Computed values

At the r2SCAN+rVV10 level, the (20-21) surface plane of trigonal NZr6 in No. 162 shows a surface energy of 2.14 J/m². According to r2SCAN+U+rVV10, the (011) surface of Zr5Sn5O14 in P1 (remark: may be polar) has a surface energy of 0.99 J/m². At the r2SCAN+rVV10 level, the (20-1) surface plane of monoclinic As4S3Y8 in No. 12 shows a surface energy of 0.90 J/m². At the r²SCAN level, the (001) surface plane of monoclinic C2GdKO6 in No. 15 shows a surface energy of 0.41 J/m². According to r²SCAN, the (021) surface plane of triclinic CrO24Sc7Y8 in No. 2 has a surface energy of 1.37 J/m². At the r²SCAN level, the (111) surface plane of monoclinic Al18Mn8Ni9Sb in No. 12 shows a surface energy of 1.45 J/m². At the r²SCAN level, the (11-20) surface plane of hexagonal AcCu3 in No. 194 shows a surface energy of 1.00 J/m². According to r²SCAN, the (131) surface plane of orthorhombic GeTi2Zr in No. 63 has a surface energy of 1.87 J/m². According to r2SCAN+rVV10, the (0001) surface plane of rhombohedral InSiTe3 in No. 148 has a surface energy of 0.14 J/m². According to r²SCAN, the (110) surface of Sr3Ta2O8 in C2/c has a surface energy of 0.61 J/m². According to r²SCAN, the (10-12) surface of Ba5Sb3 in P63/mcm has a surface energy of 0.47 J/m². At the r²SCAN level, the (100) surface plane of cubic Ba2O6SrTe in No. 225 (remark: may be polar) shows a surface energy of 1.07 J/m². At the r2SCAN+rVV10 level, the (100) surface plane of monoclinic CdCu2GeSe2Te2 in No. 5 shows a surface energy of 0.43 J/m². According to r2SCAN+rVV10, the (211) surface of BiIn3Te2 in I4/mmm has a surface energy of 0.51 J/m². At the r²SCAN level, the (11-26) surface of Ba3W2O9 in R-3c shows a surface energy of 0.60 J/m². At the r2SCAN+rVV10 level, the (211) surface plane of cubic Dy3Se4 in No. 220 shows a surface energy of 0.74 J/m². At the r²SCAN level, the (001) surface of TbAl4 in Imma shows a surface energy of 1.26 J/m². According to r²SCAN, the (10-10) surface plane of rhombohedral Ni2Sc3 in No. 148 (treated as non-magnetic) has a surface energy of 1.38 J/m². According to r2SCAN+rVV10, the (001) surface plane of orthorhombic BaIn2Sb4 in No. 62 has a surface energy of 0.45 J/m². At the r²SCAN level, the (21-30) surface plane of hexagonal CoFe4Sm in No. 187 shows a surface energy of 1.97 J/m². At the r2SCAN+U level, the (11-20) surface of Mn3WO6 in R-3 (remark: may be polar) shows a surface energy of 1.19 J/m². According to r²SCAN, the (100) surface plane of B1 LuS has a surface energy of 0.65 J/m². At the r2SCAN+rVV10 level, the (112) surface plane of tetragonal ordered ZnTe0.5Se0.5 in No. 115 shows a surface energy of 0.46 J/m². At the r²SCAN level, the (221) surface plane of tetragonal Co2FeMn in No. 123 shows a surface energy of 2.71 J/m². According to r²SCAN, the (30-31) surface plane of hexagonal FeGdNi4 in No. 187 has a surface energy of 1.97 J/m². At the r²SCAN level, the (221) surface plane of orthorhombic Al2Fe3La in No. 65 shows a surface energy of 1.52 J/m². According to r2SCAN+rVV10, the (112) surface plane of orthorhombic ReSiTa in No. 62 has a surface energy of 2.57 J/m². According to r2SCAN+rVV10, the (01-15) surface plane of rhombohedral AlSbTeZn in No. 160 (remark: may be polar) has a surface energy of 0.79 J/m². According to r²SCAN, the (101) surface plane of tetragonal Mo2NaO8Tm in No. 126 has a surface energy of 0.43 J/m². According to RPBE, the (112) surface plane of tetragonal Bi3In5 in No. 140 (remark: perhaps lowered by a distortion) has a surface energy of 0.19 J/m². According to LDA, the (001) surface plane of orthorhombic B2HfNb in No. 38 has a surface energy of 2.76 J/m². According to r2SCAN+rVV10, the (0001) surface plane of rhombohedral Ag3F6Na3O6W2 in No. 148 has a surface energy of 0.56 J/m².